Task: estimate the r²SCAN+rVV10 result for the band of the Si-O stretch of OH bonded to Ga and Si (mixed with the Si-O stretch of OH bonded to Hf and Si; one mode per cell) at the reacting site after the step Ga-O-H* + HfCl4 → Ga-O-HfCl3* + HCl (earlier: GaMe3 binds at O-H and loses Me as CH4, then H2O replaces the grafted group's Me with OH, releasing CH4 (twice)) on Q³ α-cristobalite SiO2(101) surface (4.9 SiOH nm⁻²) (1.6 nm² cell) (remark: not checked against measurements; the product may have lower forms).
Answer: infrared intensity per cell for polarization perpendicular to the surface 9.0 km/mol